Simulation summary

V_O near the Si₄O₅N₂/Si(001) interface, 2.7 Å into a-Si₄O₅N₂ from interface 2, 2 Si neighbors, EF = E_VBM(Si), O₂ molecule reference
functional: r2SCAN
remark: one site in one model; a lower state of another sort isn't counted; not checked against measurements
formation energy of the defect with charge q = +2: 7.51 eV

monoclinic Al₇InN₈ (Cm), Na-for-In substitution, ordered alloy
functional: DD-RSH-CAM
zero-phonon transition energy for electron capture by the q = -1 defect: 2.64 eV
Franck–Condon relaxation energy on electron trapping by the -1 charge state: 0.77 eV
average phonon energy for electron capture in charge state -1: 74 meV
S (Huang–Rhys, lower bound) for e⁻ capture at q = -1: 10.5
classical NMP barrier (e⁻ capture, initial charge state -1): 1.13 eV
photoluminescence peak energy for radiative recombination of a conduction-band electron with the defect in charge state -1: 1.87 eV

amorphous In₂O₃, In atom (neighbours O at 2.11, 2.12, 2.12, 2.14 and 2.33 Å; nearest metal In at 3.19 Å; 3.94 Å from the defect) at an O vacancy holding one H (charge 0; as H on metal; the missing O was bonded to 3 In; nearest metals In at 2.1 Å, In at 2.5 Å, In at 2.5 Å, In at 3.3 Å and In at 3.6 Å)
functional: LAK on r²SCAN geometries
remark: not checked against measurements; a learned potential made the glass; it may ionize in a larger cell; the isotropic part lacks core polarization; this form is never the stable one in HSE06
a_iso(¹¹⁵In): 6.8 MHz
¹¹⁵In A-tensor principal value (smallest by absolute value): -2.7 MHz
principal value of A(¹¹⁵In) with the second-largest magnitude: -3.6 MHz
largest-magnitude principal value of the ¹¹⁵In hyperfine tensor: 26.6 MHz

F dopant at the O site of amorphous In-Zn-O with cation ratio In:Zn = 1:5
functional: HSE06 (relaxed in HSE06)
remark: a learned potential made the glass; not checked against measurements; some of its traps are shallow in r2SCAN, and may ionise in a larger cell
std. dev. of the charge-state transition level ε(+1/-1) over sites: 0.25 eV

interstitial O in amorphous In-Ga-Zn oxide (In:Ga:Zn = 4:1:1), at a site where it rests at charge 0 as a peroxide ion, with O bonded to In at 2.12 Å, Ga at 2.18 Å, and O bonded to Zn at 1.97 Å, In at 2.12 Å, Fermi level at the conduction band minimum, against ½O2
functional: HSE06
remark: a learned potential made the glass; not checked against measurements, and a related check on crystals missed; a single hole may be bound too weakly; one site in one model; includes a lasting rearrangement of the glass; a lower form of another sort isn't counted
formation energy at charge -1: 0.25 eV

monolayer MoS₂ with an adsorbed Ag_2 cluster, lowest-energy flat-lying configuration
functional: r²SCAN+rVV10
d_min(Ag-Ag) in the cluster: 2.60 Å
shortest adsorbate–S(surface) distance: 2.66 Å
Q_Bader of the cluster: 0.30 e
μ_spin(cluster), Hirshfeld: 0.0 μB
E_adh (vs. isolated cluster at its as-adsorbed geometry, positive if bound): 0.99 eV

adsorbed SiI₂OCH₃ on the silicon-terminated (210) surface of HfSi (indexed with b < c < a)
functional: rev-vdW-DF2
remark: this method missed its lab check
formation energy against CH₄(g), H₂O(g), SiH₄(g), HI(g) and H₂(g): -3.55 eV

clean Rh(111) surface, C atom (bonded to 3 H and C; C-C 1.51 Å) of intact adsorbed acetylacetone (enol), adsorbate coverage of 1.01 per nm²
functional: PBEsol ΔSCF on r²SCAN+rVV10 geometries
remark: its lab check passed, but had no case like this
C 1s core-level binding energy relative to EF (calibrated against one experimental peak): 284.21 eV

alpha-aluminum oxide, C-for-O substitution, q = +4, C relaxed off-site to a vacancy–interstitial-like geometry, no electron–phonon scattering, defect density 1e20 cm⁻³
functional: HSE06 (partly with r²SCAN force constants) + T-matrix and Boltzmann transport
remark: the same calculation in r2SCAN missed its lab check on dopants that give free carriers
mean phonon-defect scattering rate at 2 THz (mass perturbation only): 0.0015 ns⁻¹
mean phonon-defect scattering rate at 3 THz (mass perturbation only): 0.0075 ns⁻¹
mean phonon-defect scattering rate at 4 THz (mass perturbation only): 0.023 ns⁻¹
mean phonon-defect scattering rate at 6 THz (mass perturbation only): 0.12 ns⁻¹
mean phonon-defect scattering rate at 8 THz (mass perturbation only): 0.26 ns⁻¹
mean phonon-defect scattering rate at 12 THz (mass perturbation only): 5.7 ns⁻¹

Hf in place of one Ir atom 4.4 Å below the Al/Ir-terminated IrAl(110) surface
functional: BEEF-vdW on rescaled rev-vdW-DF2 geometries
remark: the same calculation in rev-vdW-DF2 missed its lab check on pure metals
Hf-for-Ir substitution energy vs. solid hafnium and iridium: 2.05 eV

Si₀.₅Ge₀.₅(100)-(2×1):H (one H per dimer atom), etch step (*Ge)2Si(OH)2 + H2O(g) → (*Ge)Si(OH)3 + *GeH (H2O breaking the Si-Ge back bond; once the site has reacted with 1 H2O), attack on the 2.38 Å bond of the Si with pre-reaction bonds to O (1.64, 1.65 Å) and Ge (2.38, 2.39 Å), in a cell of 1.22 nm²
functional: transition-state theory on HSE06-D3(BJ)//r²SCAN+rVV10
remark: r2SCAN+rVV10 missed its lab check on barriers; one random arrangement of the alloy
log₁₀[r(1 Torr, 25 °C)/s⁻¹] for reaction from the gas phase (r per free site): -10.7
log₁₀[r(1 Torr, 250 °C)/s⁻¹] for reaction from the gas phase (r per free site): -5.4
log₁₀[r(1 Torr, 600 °C)/s⁻¹] for reaction from the gas phase (r per free site): -2.5
log10(k/s⁻¹) for barrier crossing from the adsorbed state at 25 °C: -7.0
log10(k/s⁻¹) for barrier crossing from the adsorbed state at 250 °C: 1.1
log10(k/s⁻¹) for barrier crossing from the adsorbed state at 600 °C: 5.4

amorphous InGaZnO₄ cooled from the melt at 3 K/ps, O atom (bonded to 2 In and 1 Zn at 2.00 to 2.20 Å), defect-free, melt-quenched sample 4
functional: HSE06 on r²SCAN geometries
remark: such values missed their lab check; a learned potential made the glass
¹⁷O NMR quadrupolar coupling parameter C_Q: 6.19 MHz

clean GaN(10-10), reaction AsH3(g) → AsH2* + H* (dissociative adsorption; AsH2 goes to the Ga atom and H to the N atom) at two bonded surface atoms (bare Ga and bare N), 1.32 nm² cell
functional: transition-state theory on ωB97M-V//r²SCAN+rVV10
remark: r2SCAN+rVV10 missed its lab check on barriers; a higher saddle may lie on the way
log10 of the gas-surface reaction rate in s⁻¹ per free site at a reactant gas pressure of 1 Torr and 700 °C: 2.5
log10 of the gas-surface reaction rate in s⁻¹ per free site at a reactant gas pressure of 1 Torr and 900 °C: 2.7
log10 of the gas-surface reaction rate in s⁻¹ per free site at a reactant gas pressure of 1 Torr and 1100 °C: 2.8
log10(k/s⁻¹) from the adsorbed state at 700 °C: 8.8
log10(k/s⁻¹) from the adsorbed state at 900 °C: 9.6
log10(k/s⁻¹) from the adsorbed state at 1100 °C: 10.1

atomic O adsorbed on α-cristobalite SiO2(101) with 4.9 Si-CH3 per nm², coverage 0.61 per nm², reacted: CH3O (with CH3 from the surface, on Si)
functional: HSE06-D3//r²SCAN+rVV10
remark: not checked against measurements; other products may be lower
E_ads for reactive adsorption from the gas phase (negative if exothermic): -5.24 eV

monoclinic zirconium dioxide (P2₁/c), zirconium vacancies, q = -4, defect density 1×10²⁰ cm⁻³, without phonon-carrier scattering, orientational average
functional: PBEsol (partly with r²SCAN force constants) + T-matrix and Boltzmann transport
remark: the same calculation in r2SCAN missed its lab check on dopants that give free carriers; the defect's scattering is probably a little low; the change in the bonds probably reaches beyond the atoms calculated; the host's anharmonic force constants fit less well than usual; a lower structure may have been missed; this charge state may not be the stable one
lattice thermal conductivity κL at 300 K for a boundary mean free path of 20 nm: 3.93 W/mK
lattice thermal conductivity κL at 300 K for a boundary mean free path of 100 nm: 5.11 W/mK
lattice thermal conductivity κL at 300 K for a boundary mean free path of 1000 nm: 6.40 W/mK

(001)Si/SiO₂ structure (model no. 3), Si atom (bonded to 2 O at 1.63 to 1.64 Å and 2 Si at 2.28 to 2.33 Å; 1.8 Å from the defect's centre; 0.8 Å into the Si from the interface) at a regular Si-Si bond with added H (charge +1; 1.1 Å into the Si from the interface) in a stack
functional: PBEsol ΔSCF on HSE06 geometries
remark: atoms' shifts narrowly missed their lab check; one small model of the interface; the named bond stays whole, and another breaks; the frozen core made Si's shifts 12% too large in test molecules
ΔEB(Si 2p) referenced to the mean EB inside the Si without the defect: 1.89 eV
initial-state (IS) core-level shift ΔEIS of Si 2p, with the mean binding energy inside the defect-free silicon taken as zero: 1.17 eV
final-state component of the Si 2p CLS (vs. defect-free Si interior average): 0.72 eV

ALD surface step Hf(N(CH₃)₂)(NH₃)* → Hf(NH₃)* + N(CH₃)₂* on the Hf/N-terminated HfN(100) slab
functional: harmonic transition-state theory on optB88-vdW//rev-vdW-DF2
remark: the same calculation in rev-vdW-DF2 missed its lab check on barriers; the program warned about an electronic state
log10(kf/s⁻¹) at 200 °C: -0.7
log10(kf/s⁻¹) at 300 °C: 1.7
log10(kf/s⁻¹) at 400 °C: 3.3
log10 kb (s⁻¹ per site, unit coverages) at 300 °C: 8.3

gas-phase ion-pair formation e⁻ + SiH(OMe)3 → SiH(OMe)2⁺ + OCH3⁻ + e⁻
functional: PBE0-D3(BJ)//ωB97X-D3(BJ)
remark: not checked against measurements
thermochemical onset at 0 K: 9.97 eV

Ru(0001)-p(2×2)-O (θ = 1/4, hcp sites), C atom (bonded to O and 2 C) of intact adsorbed hexafluoroacetylacetone (enol), adsorbate coverage of 0.99 per nm²
functional: RPBE ΔSCF on r²SCAN+rVV10 geometries
remark: not checked against measurements
core-level C 1s binding-energy shift (relative to C bonded to O and 2 C in gaseous Hhfac, 1.31, 1.36 and 1.52 Å from its heavy neighbours, after adding the adsorbate-free surface's work function): -3.33 eV

interstitial B at the Σ5 (210)[001] symmetric tilt grain boundary in L12 Al₃Sc, A = 1.12 nm² per solute
functional: PBEsol
remark: not checked against measurements
ΔW_sep per solute atom (Rice-Wang), as-cleaved solute site, negative for embrittlement: 0.31 eV

tetragonal PTO, C interstitial
functional: HSE06
d_min(C–O), q = +4: 1.27 Å
d_min(C–O), q = 0: 1.26 Å
d_min(C–O), q = -1: 1.33 Å
d_min(C–O), q = -2: 1.41 Å

(dimethylamino)trimethylsilane adsorbed on clean Mo(110), molecularly adsorbed at 0.89 per nm²
functional: RPA@PBEsol//r²SCAN+rVV10
remark: not checked against measurements; at best metastable, as a reacted form is lower in r2SCAN+rVV10
adsorption energy E_ads (negative = exothermic): -0.88 eV

monoclinic gallium(III) oxide, Mg-for-Ga substitution, q = -1 defects on Ga(oct) sites at 1E20/cm³, excl. free-carrier scattering
functional: HSE06 (partly with r²SCAN force constants) + T-matrix and Boltzmann transport
remark: the same calculation in r2SCAN missed its lab check on dopants that give free carriers; the defect's scattering is probably a little low; the longest shear waves are probably too slow
average rate of phonon scattering by defects at 1 THz from bond-stiffness changes alone: 0.027 ns⁻¹

tetragonal SnO₂ (P42/mnm) with 6.25% of the Sn atoms replaced by Sb (1.7×10²¹ cm⁻³), without spin-orbit coupling, periodic arrangement of neutral dopant atoms, undoped bulk r2SCAN cell dimensions
functional: r2SCAN
remark: not checked against measurements
εF − εc for rigid undoped-host bands at matched electron concentration: 1.580 eV
rigid-band DOS at EF of the host at the same n-type carrier concentration: 2.3e+21 per eV per cm³